anatase TiO₂ co-doped with 1 Zn and 2 Ta on Ti sites per 16 formula units, lowest-energy arrangement identified, zero stress, space group P-4m2, ideal anatase cell setting with a ≤ b by PBEsol on r2SCAN+rVV10 geometries (remark: this method missed its lab check) → electronic contribution to the permittivity along a 6.50, optical dielectric constant along the b axis 6.50, optical dielectric constant along the c axis 5.87
Ru (ruthenium metal) (space group P6₃/mmc, no. 194), under (10-11)[-12-10] shear, all other stress components relaxed by DFT-r2SCAN → shear force per unit deformed area at 1.4% shear strain 2.81 GPa, shear force per unit deformed area at 3.5% shear strain 7.01 GPa, shear force per unit deformed area at 7% shear strain 13.6 GPa, shear force per unit deformed area at 10.5% shear strain 19.0 GPa
3C-SiC:V (F-43m, [V] = 3.0×10²¹ cm⁻³, 6.25% of Si sites), non-SOC calculation, ordered array of charge-neutral dopants, undoped r2SCAN cell parameters, dopant point group -42m by DFT-r2SCAN (remark: not checked against measurements; another form is close in energy, and other methods may prefer it) → M_tot per dopant 1 Bohr magnetons, local magnetic moment of V 0.96 Bohr magnetons, magnetic moment on the ligands of V -0.08 Bohr magnetons
reaction ScCp2Cl* → ScCpCl* + (Cp)* on Al/Sc-terminated Al3Sc(111) precovered with 15.3 Al per nm², simulation cell of 2.03 nm² in the surface plane by harmonic transition-state theory on r2SCAN+rVV10//rev-vdW-DF2 (remark: the same calculation in rev-vdW-DF2 missed its lab check on clean surfaces' barriers; the surface itself rearranges; the layer rearranges into a higher form than its reference, and a lower one may exist; only an estimate, as no saddle converged; may be too fast, as any rise to the separated fragments isn't counted; DFT didn't follow the whole path) → log10 of the forward rate coefficient in s⁻¹ at 200 °C 0.6, log10 of the forward rate coefficient in s⁻¹ at 300 °C 2.8, log10 of the forward rate coefficient in s⁻¹ at 400 °C 4.3, common logarithm of the reaction probability per molecule striking the surface from the gas at 300 °C -1.6
aqueous cleavage of the Ge-O bond in Ge(GeH₃)₂(OH)-OGeH₃ (cluster model of germanium's native oxide) by H₃PO₄, 3 additional explicit H₂O, etchant at 1 mol L⁻¹, associative reaction path by ωB97M-V/SMD//B3LYP-D4 (remark: this method missed its lab check) → reactant-complex free energy at 25 °C, referenced to the free reactants 6.2 kJ/mol, Gibbs energy of activation for TS1 measured from the separated reactants (Ge-O formation and H transfer, 25 °C) 39.4 kJ/mol, Gibbs free energy of the first intermediate (adduct) relative to the separated reactants at 25 °C 15.6 kJ/mol, ΔG of TS2 vs. separated reactants (H transfer, 25 °C) 31.1 kJ/mol, G(INT2, adduct) − G(separated reactants) at 25 °C 27.8 kJ/mol, G(TS3) − G(separated reactants) at 25 °C for Ge–O bond breaking with 2 H transfers 30.8 kJ/mol
O vacancy near the interface of orthorhombic HfO₂(100) on amorphous SiO₂, 5.8 Å deep on the o-HfO₂ side of interface 1, site bound to 3 Hf by HISS (remark: one site in one model; the same calculation in HSE06 missed its lab check) → defect charge transition energy (+2/+1) above the valence band edge of orthorhombic HfO₂ 4.28 eV, defect charge transition energy (+1/0) above the valence band edge of orthorhombic HfO₂ 4.77 eV, defect charge transition energy (0/-1) above the valence band edge of orthorhombic HfO₂ 6.09 eV, defect charge transition energy (-1/-2) above the valence band edge of orthorhombic HfO₂ 6.12 eV
elementary step CH₃CH₂CH₂C* + * → CH₃CH₂CHC* + H* on Ni₂Al₃(10-11) with Al termination by rev-vdW-DF2 (remark: not checked against measurements) → reaction energy with each species adsorbed separately 0.26 eV
bilayer of GaSe-type Ga2SSe (S-Ga-Ga-Se from the bottom) on GaSe in AbbA BccB stacking, site order bottom to top, uppercase = anion, coherently strained layers by HSE06-D3(BJ) on r2SCAN+rVV10 geometries (remark: not checked against measurements) → potential step (top vacuum minus bottom vacuum) 200.0 mV
a 5-atom Mo cluster on Si(111), with one CH3 on each top Si atom by r2SCAN+rVV10 (remark: this method missed its lab check; reactions weren't searched for, so a lower one may exist) → energy of the surface-bond-breaking configuration relative to the lowest-energy intact configuration -5.58 eV
the reaction Mo(N(CH3)2)4(g) + 4 Si2Cl6(g) → MoSi2(s) + 6 SiCl4(g) + 4 CH3NCH2(g) + 2 H2(g) by ωB97M(2) with measured sublimation enthalpies and rev-vdW-DF2's formation energy of the solid (remark: the same calculation in ωB97M-V missed its lab check) → ΔrH(298 K) 0.00 eV
NH₃* + O* -> NH₂* + OH* on Al/Cu-terminated θ CuAl₂ (101) by harmonic transition-state theory on optB88-vdW//rev-vdW-DF2 (remark: the same calculation in rev-vdW-DF2 missed its lab check on barriers; the surface itself rearranges) → log10 k_fwd (s⁻¹ per site, unit coverages) at 200 °C 5.4, log10 k_fwd (s⁻¹ per site, unit coverages) at 300 °C 6.5, log10 k_fwd (s⁻¹ per site, unit coverages) at 400 °C 7.3, log10 kb (s⁻¹ per site, unit coverages) at 300 °C 10.4
the reaction CH2CCHC(CH2)O* → CH2C(O)CHCCH* + H* on Al-terminated NiAl(100) by harmonic transition-state theory on optB88-vdW//rev-vdW-DF2 (remark: the same calculation in rev-vdW-DF2 missed its lab check on barriers) → log10 of the forward rate coefficient in s⁻¹ at 200 °C 7.7, log10 of the forward rate coefficient in s⁻¹ at 300 °C 8.6, log10 of the forward rate coefficient in s⁻¹ at 400 °C 9.2, log10 kb (s⁻¹ per site, unit coverages) at 300 °C 4.2
Al on Si's site near the interface of Si3N4 on the polar faces of Al0.25Ga0.75N, 1.7 Å into the amorphous Si3N4 from interface 1, the metal face, (0001), of Al0.25Ga0.75N against Si3N4, at a site bonded to 4 N, Fermi level at the VBM of Al0.25Ga0.75N, against fcc Al and Si by HISS (remark: one site in one model; a hybrid's energy for a metal is a doubtful reference; not checked against measurements) → formation energy (q = +1) 0.75 eV, formation energy (q = 0) 1.62 eV, formation energy (q = -1) 3.24 eV
amorphous Ga-Zn oxide (Ga:Zn = 5:1), 12 Zn atoms, defect-free, quenched sample 7 by LAK on r2SCAN geometries (remark: such values missed their lab check; a learned potential made the glass) → mean absolute ⁶⁷Zn NQCC (C_Q) over all Zn nuclei 23.2 MHz, average absolute ⁶⁷Zn NQCC (C_Q) across the 8 sites bonded to 4 O atoms 21.8 MHz, average absolute ⁶⁷Zn NQCC (C_Q) across the 4 sites bonded to 5 O atoms 26.1 MHz
MoC (space group P-6m2), Re on Mo's site by optB86b-vdW on r2SCAN geometries (remark: not checked against measurements) → heat of solution of rhenium (references: bulk Re and bulk Mo) 0.05 eV
reaction SiH₂Cl₂* → SiHCl₂* + H* on Si-terminated IrSi(011) (axes b < a < c) precovered with 8.9 Cl per nm², simulation cell of 1.57 nm² in the surface plane by r2SCAN+rVV10//rev-vdW-DF2 (remark: the same calculation in rev-vdW-DF2 missed its lab check on clean surfaces' barriers) → activation barrier relative to the adsorbed reactant 0.78 eV, transition-state level on the energy profile, with the gas-phase reactant as zero 0.40 eV, ΔEa,app (covered − clean), with gas-phase reference states 0.91 eV
wurtzite Al₀.₇₅Sc₀.₂₅N with silicon substituted on 6.25% of cation sites and a compensating cation-vacancy concentration of 2.08% of cation sites, ε = +1% (biaxial), (0001) film, Al₃₂Sc₁₂Si₃N₄₈ SQS supercell, collective wurtzite-to-wurtzite inversion via the layered-hexagonal geometry by DFT (LDA) (remark: the same calculation in r2SCAN+rVV10 missed its lab check; real films switch at far lower fields) → forward intrinsic coercive field (maximum-slope estimate from the switching path) 19.6 MV/cm, intrinsic Ec from the steepest slope of the path (backward) 20.1 MV/cm
In-Ga-Zn oxide (amorphous, 5:1:3 metal atomic ratio), In atom (with a share of the trapped electrons; neighbours O at 2.16, 2.20, 2.28 and 2.30 Å; nearest metal Zn at 2.80 Å; 1.94 Å from the defect) at an O vacancy (charge 0; the missing O was bonded to 2 In and 2 Zn; nearest metals Zn at 1.5 Å, In at 1.9 Å, In at 2.0 Å, Zn at 2.9 Å and Zn at 3.5 Å) by LAK ΔSCF on r2SCAN geometries (remark: not checked against measurements; a learned potential made the glass; the structure isn't a minimum in HSE06) → EB(In 3d) − ⟨EB(In 3d, defect-free film)⟩ -0.12 eV
gas-phase protolysis Ru(CH2CHCH2)2(cod) + HI → Ru(CH2CHCH2)(cod)I + CH3CHCH2, cod: 1,5-cyclooctadiene by ωB97X-D3(BJ) → d(Ru-C) for the reacting bond of reactant 1 2.17 Å, Ru–C Mayer bond order in the first reactant (reacting bond) 1.85, Hirshfeld charge q_Ru in reactant 1 0.40 e, separation between the H and I atoms of the second reactant's reacting bond 1.61 Å, Mayer bond order in reactant 2 of the H–I bond involved in the reaction 0.99
aqueous [In(H3SiO4)2(H2O)5]⁺, pentagonal bipyramidal, singlet, ligand bound by 2 O, protonated at O ×6; ligand, in any protonation state: silicate by B3LYP-D4/C-PCM with 12 explicit outer waters → ⟨r(In–O_lig)⟩ 2.078 Å, average indium–water bond length 2.357 Å, number of H-bonds donated by the solute to the outer waters 12, total number of HBs accepted from the outer solvating waters 5
the transition state of the gas-phase protolysis RhF6 + CH3CH2OH → Rh(CH3CH2O)F5 + HF, quartet path by ωB97X-D3(BJ) → modulus of the imaginary frequency ω‡ 130 cm-1, q_Hirshfeld (first reactant fragment) -0.33 e, net spin population on the first reactant fragment 2.00
Ge(111) capped by a monolayer of H, one on each topmost Ge, etch step (*Ge)Ge(OH)3 + H(g) → *Ge• + GeH(OH)3(g) (H• breaking the last Ge-Ge back bond), lateral cell area of 1.25 nm² by HSE06-D3(BJ)//r2SCAN+rVV10 (remark: this method missed its lab check on barriers; no saddle was found; semilocal DFT tends to lower or remove radicals' barriers) → overall barrier including desorption (largest rise from any state to a later one) 0.41 eV
the reaction CH2OH* → HCHO* + H* on Si/Ti-terminated Ti5Si3(0001) by rev-vdW-DF2 (remark: not checked against measurements; the program warned about an electronic state) → reaction energy with each species adsorbed separately -1.85 eV
rearranged configuration of clean monoclinic ZrO₂(001) after F-for-O substitution (5.6 O nm⁻², 2 F per O), lateral cell area of 1.07 nm² by r2SCAN+rVV10 (remark: from a provisional projection) → mean F-Zr ICOHP for added fluorine bonded to 2 Zr -3.81 eV, mean ICOBI per F–Zr bond, added F with 2 Zr neighbours 0.41
reaction of RhH(PF₃)₄(g) with 1/2 O₃(g) to give Rh(s), 4 PF₃(g), 1/2 O₂(g) and 1/2 H₂O(g) by rev-vdW-DF2 (remark: this method missed its lab check, putting depositions too far uphill) → electronic energy change of the reaction, ΔE 0.02 eV, reaction free energy ΔG(T = 200 °C, pi = 1 bar for each gas) -2.76 eV, reaction free energy ΔG(T = 300 °C, pi = 1 bar for each gas) -3.30 eV, reaction free energy ΔG(T = 400 °C, pi = 1 bar for each gas) -3.82 eV
a-La₂O₃, reaction La-O + HBr → La-Br + H-O of one molecule with one La-O bond, one La–O bond (2.53 Å, chosen for a low saddle-point energy), La under attack 6-fold coordinated by O, leaving O 4-fold by La at 98°, 106° and 139° to the bond by r2SCAN on r2SCAN+rVV10 geometries (remark: the same calculation in r2SCAN+rVV10 missed its lab check on reaction energies; a learned potential made the glass; other bonds change too; the search is unsure in glasses with a metal; the molecule falls apart with no barrier; the attacked bond doesn't fully break; includes a lasting rearrangement of the glass) → product-state energy with the free molecule plus empty glass as the zero of energy (negative = more stable) -2.25 eV
gaseous CF3CHO, name: trifluoroacetaldehyde by binary-encounter-Bethe (BEB) theory on G0W0 levels//ωB97X-D3(BJ) (remark: not checked against measurements) → electron collisional ionisation rate coefficient in a Maxwellian plasma with kT_e = 2 eV 3.4e-17 m³/s, electron collisional ionisation rate coefficient in a Maxwellian plasma with kT_e = 3 eV 4.3e-16 m³/s, electron collisional ionisation rate coefficient in a Maxwellian plasma with kT_e = 5 eV 4.4e-15 m³/s, electron collisional ionisation rate coefficient in a Maxwellian plasma with kT_e = 10 eV 3.4e-14 m³/s
Al(CH₃)I₂ adsorbed on the ZrAl₃(110) surface, D0₂₃ structure, Al-terminated by detailed balance with unit sticking on optB88-vdW//rev-vdW-DF2 (remark: the same calculation in rev-vdW-DF2 missed its lab check on binding energies; some starts fell apart, so it may be short-lived) → log10 of the desorption rate constant in s⁻¹ at 200 °C -2.4, log10 of the desorption rate constant in s⁻¹ at 300 °C 1.1, log10 of the desorption rate constant in s⁻¹ at 400 °C 3.6
3R-MoS2 (space group R3m), I on S's site, on the 3a site with 3 Mo neighbours at a mean 2.40 Å, with the pure elements as reservoirs by DFT-HSE06 (remark: not checked against measurements) → E_form (EF at midgap) 2.27 eV, favoured charge state with the Fermi energy at the middle of the band gap 1 e, E_form at the VBM (q = +1) 1.63 eV, E_form at the VBM (q = 0) 2.55 eV, E_form at the VBM (q = -1) 3.78 eV
VAl3 (space group I4/mmm), D022 structure, in shear on (001) along [110], other stresses relaxed by DFT-r2SCAN (remark: run without spin, though a magnetic state lies lower at the highest stress) → minimum eigenvalue of the acoustic tensor at 14% shear strain 42.2 GPa, minimum eigenvalue of the acoustic tensor at 17.5% shear strain 32.3 GPa
Si vacancy with added H near the interface of SiO2 on Si0.75Ge0.25(001) strained to Si, 3.5 Å deep in Si₀.₇₅Ge₀.₂₅, measured from interface 1 by DFT-HSE06 (remark: one site in one model; the defect moves or rebonds away from this site) → net spin moment, q = 0 1 Bohr magnetons, H–Si bond length, the shortest bond of the H atom, in charge state 0 1.507 Å, atomic charge of H in the intrinsic atomic orbital basis, charge state 0 -0.12 e, largest atomic Hirshfeld spin population, on Si, charge state 0 0.48 Bohr magnetons
adsorbate-free TiN(100), one impact of a neutral 25 eV Cl atom, incident along the normal, aimed at a point 0.1 Å from the highest Ti atom, on a line that passes 0.10 Å from Ti 0.2 Å below the top and 0.10 Å from N 2.2 Å below the top, slab at 0 K by r2SCAN molecular dynamics (remark: not checked against measurements; one trajectory, not a mean) → final number of broken substrate bonds 0.00